Compound; Space group; Functional; Mean linear thermal expansivity at T = 300 K from fully quasi-harmonic HSE06 phonons [ppm/K]
CdZn4Se4S; Imm2; fully quasi-harmonic phonons in HSE06 (with r²SCAN's k-mesh correction); 7.5
CaYCu4Si4; P4/mmm; fully quasi-harmonic phonons in HSE06 (with r²SCAN's k-mesh correction); 13.7
BaZnO2; P3121; fully quasi-harmonic phonons in HSE06 (with r²SCAN's k-mesh correction); 10.9